First-principles data

amorphous SiO₂ with 4.1 OH groups/nm², Si atom (in C7H9O2Si; bonded to 2 O and C, and to O of the surface) of the adsorbed product of the step O-SiPh(OMe)2* + H2O → O-SiPh(OH)(OMe)* + MeOH (earlier: SiPh(OMe)3 binds at O-H and loses OMe as MeOH), coverage 0.69 per nm² by HSE06 ΔSCF on r²SCAN+rVV10 geometries (remark: not checked against measurements; one small patch, and a learned potential made the glass; the surface is metastable, as it has a lower form; the product may have lower forms) => core-level Si 2p3/2 binding-energy shift (relative to Si bonded to 3 O and C in gaseous SiPh(OMe)3) 0.89 eV